Computed values

* trigonal GaInAsSb (#156), Si at the Ga position, 1 out of 9: PBEsol DOS near EF (about ±0.4 eV) 0.184 states/eV per atom
* Zr2CN (P4/mmm): PBEsol DOS near EF (about ±0.2 eV) 0.255 states/eV per atom, mean Fermi velocity ⟨vF⟩ 7.891 10⁵ m/s
* FeSe (P4/nmm): r2SCAN (remark: doubtful) DOS near EF (about ±0.2 eV) 0.722 states/eV per atom, mean Fermi velocity ⟨vF⟩ 2.481 10⁵ m/s
* monoclinic Y₂GaScN₄ (#6): PBEsol atomic volume 15 Å³/atom
* tetragonal ordered Ge₀.₁₂₅Si₀.₈₇₅ (#111), As at the Ge position, -2.25% (001) epitaxial strain, dopant fraction 1/4: PBE (remark: doubtful: it includes the strain energy of another functional's geometry) ΔE_sub 0.3 eV
* trigonal tin dioxide (#154), (0001) slab, thickness t = 10.4 Å: r2SCAN EA 5.3 eV; vs expt.: SnO2 (P42/mnm): electron affinity 5 eV
* K4NaCuSb2 (R-3m): PBEsol ρ_calc 2.974 g/cm^3, mean NN distance 3.120 angstrom, a-axis lattice constant 5.842 angstrom, c-axis lattice parameter 27.57 angstrom, average distance from K to its 7 nearest neighbors 3.574 angstrom, average distance from Na to its 7 nearest neighbors 3.636 angstrom
* NiZnS4 (P21/c): LDA atomic volume 15 Å³/atom
* tetragonal Al₂Ga (#139), (001) slab, thickness t = 17.6 Å: SCAN (remark: doubtful: it includes the strain energy of another functional's geometry) specific surface energy 1.1 J m-2
* monoclinic ordered MoTe₁.₅S₀.₅ (#8), freestanding sheet, layer count 2: HSE06@PBE (remark: doubtful) EA 4.2 eV
* AgCuO (P4322), (100) surface, 13.2 Å film: PBEsol mean NN distance 1.900 angstrom, distance between the top and bottom atomic planes of the slab 12.38 angstrom, minimum atomic pair distance r_min 1.736 angstrom
* hcp silver, (0001) slab, thickness t = 4.7 Å: MS2 DOS near EF (about ±0.2 eV) 0.299 states/eV per atom